First-principles data

A Zn atom (bonded to 4 O; 3.72 Å from the defect) at interstitial H (charge +1; as a hydroxyl; nearest metals Zn at 2.3 Å, Ga at 2.4 Å, Zn at 2.8 Å, In at 3.0 Å and Ga at 3.1 Å) in amorphous InGaZnO4 (a-InGaZnO4) was studied in LAK on r2SCAN geometries (remark: such values missed their lab check; a learned potential made the glass; the structure isn't a minimum in HSE06; includes a lasting rearrangement of the glass), where its QCC C_Q for Zn-67 equals 22.6 MHz.